Simulation summary

We ran r2SCAN ΔSCF on r2SCAN+rVV10 geometries on a Cl atom (bonded to Ta; Cl-Ta 2.30 Å) of intact adsorbed TaCl5 on bare (100)-oriented silicon surface with asymmetric dimers in a primitive (2×2) pattern (adsorption density 0.85 nm⁻²) (remark: not checked against measurements; partly dissociated, with a bond stretched by over 18%; at best metastable, as a reacted form is lower; less sure, as electrons probably drifted into a level that the hole pulls down; a charge-transfer final state, so the main line may lie higher) and found that its core-level Cl 2p3/2 binding-energy shift (relative to Cl bonded to Ta in gaseous TaCl5, a mean over 5 such atoms) is -1.77 eV and its final-state (screening) part of the Cl 2p3/2 shift (relative to Cl bonded to Ta in gaseous TaCl5, a mean over 5 such atoms) is -1.97 eV.